DFT results

Mo(c-CCHCHCHCH)(CH2CHCH2)(CO)2 adsorbate on the (110) facet of Mo / optB88-vdW//rev-vdW-DF2 (remark: the same calculation in rev-vdW-DF2 missed its lab check) / E_form using solid Mo and CH4, H2O and H2 gases as references 7.34 eV
Ta(HN(CH3)2)(N(CH3)2)4(NH2) adsorbed on N-terminated ε-TaN(10-11) / r2SCAN+rVV10//rev-vdW-DF2 (remark: the same calculation in rev-vdW-DF2 missed its lab check) / E_form using solid Ta and CH4, NH3 and H2 gases as references 6.06 eV
CH3CCH2 on the Ni/Si-terminated (111) surface of NiSi / RPBE//rev-vdW-DF2 (remark: the same calculation in rev-vdW-DF2 missed its lab check) / formation energy ΔE_f with respect to gaseous CH4 and H2 2.37 eV
Mo(HBr)(NH)Br3 adsorbed on the Mo/N-terminated (001) surface of β-Mo2N / r2SCAN+rVV10//rev-vdW-DF2 (remark: the same calculation in rev-vdW-DF2 missed its lab check) / E_form using solid Mo and HBr, NH3 and H2 gases as references -6.73 eV
surface-bound CH2OH on silicon-terminated CoSi2(111) / optB88-vdW//rev-vdW-DF2 (remark: the same calculation in rev-vdW-DF2 missed its lab check) / reaction energy to form it from the gases CH4, H2O and H2 1.10 eV
CHCCH adsorbed on the Ir(111) surface / RPBE//rev-vdW-DF2 (remark: the same calculation in rev-vdW-DF2 missed its lab check) / formation energy ΔE_f with respect to gaseous CH4 and H2 4.12 eV
Ti(N(CH3)2)3(ads) on Al3Ti(110) (Al termination) / r2SCAN+rVV10//rev-vdW-DF2 (remark: the same calculation in rev-vdW-DF2 missed its lab check) / E_form using solid Ti and CH4, NH3 and H2 gases as references 2.60 eV
O vacancy near the interface of HfO2/SiO2 on the Si(001) substrate, 4.5 Å into the amorphous HfO2 from interface 2, the first interface of SiO2 with HfO2, at a site bonded to 3 Hf, Fermi level at the VBM of Si, against O2 molecules / HISS (remark: one site in one model; not converged with the cell's size; a lower structure may be missing; not checked against measurements) / formation energy, charge state +2 3.46 eV
oxygen vacancy (V_O) close to the interface between amorphous Al2O3 and amorphous InGaZn4O7, 0.1 Å from interface 1 in a-Al2O3, coordinated by 2 Al and 2 Zn, E_F at the a-InGaZn4O7 VBM, chemical potential referenced to O2 molecules / HISS (remark: one site in one model; not checked against measurements) / formation energy, charge state +1 2.56 eV
single N-for-O substitution in a low-density model of amorphous InGaZnO4 at 4.75 g/cm³, O site originally coordinated by two Ga (1.86, 1.89 Å) and one In (2.23 Å), Fermi level at the CBM, referenced to ½N2 and ½O2 / HISS (remark: a learned potential made the glass; not checked against measurements, and a related check on crystals missed; a single hole may be bound too weakly; one site in one model) / formation energy of the defect in the 0 charge state 4.79 eV
V_N defect in the interface region of Si2N2O on Si(001), d = 2.6 Å into a-Si2N2O from interface 2, 3 Si nearest neighbors, E_F − E_V(Si) = 0, N2-molecule chemical potential / r2SCAN (remark: one site in one model; the defect moves or rebonds away from this site; not checked against measurements) / formation energy, charge state +1 2.99 eV
interstitial O in amorphous Ga-Zn oxide (Ga:Zn = 2:1), at a site where it rests at charge 0 as a peroxide ion, with O bonded to Ga at 1.86 Å, Ga at 1.92 Å, and O bonded to Ga at 2.04 Å, Zn at 2.11 Å, Fermi level at the conduction band minimum, against ½O2 / HISS (remark: a learned potential made the glass; not checked against measurements, and a related check on crystals missed; one site in one model) / formation energy of the defect in the 0 charge state 1.10 eV / formation energy of the defect in the -2 charge state -3.29 eV
CF3C(O)O adsorbed on the Cu(111) surface / optB88-vdW//rev-vdW-DF2 (remark: the same calculation in rev-vdW-DF2 missed its lab check) / ΔE_form (ref. H2O(g), CH4(g), HF(g), H2(g)) 3.70 eV
CHCHCCH adsorbed on Mo/Si-terminated tetragonal MoSi2(110) / rev-vdW-DF2 (remark: this method missed its lab check) / formation energy ΔE_f with respect to gaseous CH4 and H2 3.87 eV
Me-amd adsorbed on Ru(10-11), Me-amd: N,N'-dimethylacetamidinate / r2SCAN+rVV10//rev-vdW-DF2 (remark: the same calculation in rev-vdW-DF2 missed its lab check) / reaction energy to form it from the gases CH4, NH3 and H2 2.31 eV
cyclo[CH2CH2CH2CH2CH2CH] adsorbed on Ru/Si-terminated CsCl-type RuSi(110) / optB88-vdW//rev-vdW-DF2 (remark: the same calculation in rev-vdW-DF2 missed its lab check) / formation energy ΔE_f with respect to gaseous CH4 and H2 3.88 eV